DFT-r2SCAN gives Cr2C (Pnnm) an elongation of the Wulff shape of 1.01, a Wulff shape flatness of 1.01, a relative area of the most exposed facet family in the Wulff construction of 25 %, a Wulff-averaged surface energy of 2.48 J/m², a formation energy of a 5 nm nanoparticle of 0.216 eV/atom and a sphericity of the Wulff shape of 0.95.

r²SCAN+rVV10 predicts that Tl2Ba3O6 (I4/mmm) has an elongation of the Wulff shape of 1.22, a Wulff shape flatness of 1, a relative area of the most exposed facet family in the Wulff construction of 43 %, a Wulff-averaged surface energy of 0.80 J/m², a formation energy of a 5 nm nanoparticle of -1.893 eV/atom and a sphericity of the Wulff shape of 0.932.

DFT-r2SCAN predicts that EuAg4Ga (Cmmm) has an elongation of the Wulff shape of 1.08, a Wulff shape flatness of 1.07, a relative area of the most exposed facet family in the Wulff construction of 36 %, a Wulff-averaged surface energy of 0.895 J/m², a formation energy of a 5 nm nanoparticle of -0.080 eV/atom and a sphericity of the Wulff shape of 0.96.

DFT-r2SCAN gives AgTiF6 (P-1) an elongation of the Wulff shape of 1.11, a Wulff shape flatness of 1.3, a relative area of the most exposed facet family in the Wulff construction of 39 %, a Wulff-averaged surface energy of 0.21 J/m², a formation energy of a 5 nm nanoparticle of -2.742 eV/atom and a sphericity of the Wulff shape of 0.817.

r²SCAN+rVV10 gives Pd3S (Cmcm) an elongation of the Wulff shape of 1.07, a Wulff shape flatness of 1.098, a relative area of the most exposed facet family in the Wulff construction of 33 %, a Wulff-averaged surface energy of 1.38 J/m², a formation energy of a 5 nm nanoparticle of -0.106 eV/atom and a sphericity of the Wulff shape of 0.97.

r²SCAN+rVV10 predicts that Ag2CdSnS4 (Pm) has an elongation of the Wulff shape of 1.08, a Wulff shape flatness of 1.21, a relative area of the most exposed facet family in the Wulff construction of 15 %, a Wulff-averaged surface energy of 0.464 J/m², a formation energy of a 5 nm nanoparticle of -0.282 eV/atom and a sphericity of the Wulff shape of 0.94.

r²SCAN+rVV10 gives CuGa5Te8 (P-42m) an elongation of the Wulff shape of 1, a Wulff shape flatness of 1.352, a relative area of the most exposed facet family in the Wulff construction of 28 %, a Wulff-averaged surface energy of 0.49 J/m², a formation energy of a 5 nm nanoparticle of -0.245 eV/atom and a sphericity of the Wulff shape of 0.94.

DFT-r2SCAN gives TiTc (Pm-3m) an elongation of the Wulff shape of 1, a Wulff shape flatness of 1, a Wulff-averaged surface energy of 2.741 J/m², a formation energy of a 5 nm nanoparticle of -0.220 eV/atom and a sphericity of the Wulff shape of 0.98.

r²SCAN+U gives Ba3Hf2O7 (I4/mmm) an elongation of the Wulff shape of 1, a Wulff shape flatness of 1.79, a relative area of the most exposed facet family in the Wulff construction of 47 %, a Wulff-averaged surface energy of 0.89 J/m², a formation energy of a 5 nm nanoparticle of -3.483 eV/atom and a sphericity of the Wulff shape of 0.847.

r²SCAN+rVV10 gives Y3MgIn2 (Cmmm) an elongation of the Wulff shape of 1.04, a Wulff shape flatness of 1.036, a Wulff-averaged surface energy of 1.21 J/m², a formation energy of a 5 nm nanoparticle of -0.248 eV/atom and a sphericity of the Wulff shape of 0.95.

r²SCAN+rVV10 gives Zn2SnGeAs4 (I-4) an elongation of the Wulff shape of 1.04, a Wulff shape flatness of 1, a relative area of the most exposed facet family in the Wulff construction of 30 %, a Wulff-averaged surface energy of 0.86 J/m², a formation energy of a 5 nm nanoparticle of -0.069 eV/atom and a sphericity of the Wulff shape of 0.97.

DFT-r2SCAN predicts that FePd7 (I4/mmm) has an elongation of the Wulff shape of 1, a Wulff shape flatness of 1.03, a Wulff-averaged surface energy of 1.674 J/m², a formation energy of a 5 nm nanoparticle of 0.088 eV/atom and a sphericity of the Wulff shape of 0.94.

DFT-r2SCAN predicts that Sc4Sn2C (I4/mmm) has an elongation of the Wulff shape of 1, a Wulff shape flatness of 1.966, a relative area of the most exposed facet family in the Wulff construction of 52 %, a Wulff-averaged surface energy of 1.06 J/m², a formation energy of a 5 nm nanoparticle of -0.647 eV/atom and a sphericity of the Wulff shape of 0.81.

r²SCAN+rVV10 predicts that K3TeCl (P2_1/m) has an elongation of the Wulff shape of 1.08, a Wulff shape flatness of 1.04, a relative area of the most exposed facet family in the Wulff construction of 35 %, a Wulff-averaged surface energy of 0.23 J/m², a formation energy of a 5 nm nanoparticle of -1.509 eV/atom and a sphericity of the Wulff shape of 0.91.

DFT-r2SCAN predicts that Th3Si2 (P4/mbm) has an elongation of the Wulff shape of 1, a Wulff shape flatness of 1.026, a relative area of the most exposed facet family in the Wulff construction of 32 %, a Wulff-averaged surface energy of 1.37 J/m², a formation energy of a 5 nm nanoparticle of -0.409 eV/atom and a sphericity of the Wulff shape of 0.96.

DFT-r2SCAN predicts that V7Os (I4/mmm) has an elongation of the Wulff shape of 1, a Wulff shape flatness of 1.06, a Wulff-averaged surface energy of 2.87 J/m², a formation energy of a 5 nm nanoparticle of 0.064 eV/atom and a relative area of the {001} form in the equilibrium morphology of 9.2 %.